Q: What does r²SCAN+D4 give for SiBr3 in C2/m?
A: The net spin moment is 0.0 μB per atom.

Q: What does HSE06 give for HgAs2O6 in P-31m?
A: The net spin moment is 0.0 μB per atom.

Q: What does r²SCANh give for Sr2ZrTiO6 in I4/m?
A: The net spin moment is 0.0 μB per atom.

Task: estimate the PBE result for Rh2Pt3In6 in P4/mmm.
Answer: net spin moment 0.0 μB per atom